Calculations on an O atom (bonded to 2 In and 2 Ga at 1.88 to 2.38 Å) in amorphous ternary oxide containing indium and gallium in a mole ratio of 1 to 1 (sample 5, generated by quenching, no defect introduced) with r2SCAN meta-GGA (remark: such values missed their lab check; a learned potential made the glass; the sign means little, as η is near 1) yield an electric quadrupole coupling constant C_Q of the O-17 nucleus of 3.03 MHz and a quadrupole asymmetry parameter η of 0.91.

Calculations on Nᵢ in ZB GaAs (Cs geometry, charge q = -1) with PBEsol at r2SCAN's lattice yield a N–As bond length at the defect (64-site supercell, single k-point) of 1.855 Å.